- V2OH2F2 [C2/c], +3.6% shear strain between [010] and [001]: optB88-vdW (remark: doubtful) effective mass of electrons 2.35 mₑ
- SrAt2 [P-3m1]: rev-vdW-DF2 effective mass of electrons 0.21 mₑ
- Rb2GeClBr5 [I4mm, #107], (001) in-plane biaxial strain of +2.4%: r2SCAN effective mass of electrons 0.42 mₑ
- Cs3Rb2AuSbP [R3m]: MS0 effective mass of electrons 0.26 mₑ
- Mg4HgPbSe4Te2 [Cm, #8], (010) in-plane biaxial strain of -1.5%: PBEsol effective mass of electrons 0.20 mₑ
- Rb2GeSe2O8 [R-3m, #166]: OFR2 effective mass of electrons 0.53 mₑ
- C9H5F3MoO3 [P1]: r²SCAN+D3(BJ)-ATM (remark: doubtful) effective mass of electrons 8.71 mₑ
- Y2S3 [Fddd], +2% biaxial strain in the (001) plane, other dimensions held: PBEsol effective mass of electrons 0.47 mₑ
- C4H4GaI3N2 [P-1, #2]: LDA effective mass of electrons 5.07 mₑ
- Ta2Se5 [Pmmn, #59], under biaxial strain of -3% in the (001) plane, other dimensions fixed: GLLB-SC effective mass of electrons 0.35 mₑ
- ordered CdTe0.75Se0.25 [P-43m, #215], (001) in-plane biaxial strain of -0.8%: PBEsol effective mass of electrons 0.05 mₑ
- zinc antimonate [C2/m, #12], at 10 gigapascals: PBEsol effective mass of electrons 0.22 mₑ
- trirutile magnesium tantalate, -1.5% uniaxial strain parallel to [110]: HSE06 effective mass of electrons 1.40 mₑ
- Cu2MgCl4 [Aem2, #39], at 1.5 gigapascals: PBEsol effective mass of electrons 0.34 mₑ
- Ba2Cu2ZnO2S2 [I4/mmm, #139]: HLE17 effective mass of electrons 0.27 mₑ
- Sc6SeTe8 [P3m1, #156]: rev-vdW-DF2 (remark: doubtful: the gap is so narrow that the bands may be inverted) effective mass of electrons 0.46 mₑ